Calculated properties

At the GGA-PBEsol level, the band of the symmetric Si-C stretch of CH3 bonded to Si (mixed with the symmetric Si-O stretch of O bonded to two Si; one mode per cell) at the reacting site before the step O-SiMe3* + Al2Me6 → O-Al2Me5* + SiMe4 (earlier: SiMe3(NMe2) binds at O-H and loses NMe2 as HNMe2) on α-cristobalite SiO2(101) surface with 4.9 single silanol groups per nm² (computational cell 1.6 nm² in area) (remark: not checked against measurements; less sure, as it couples to atoms that were held) shows an infrared intensity (per cell, field normal to the surface) of 1.0 km/mol.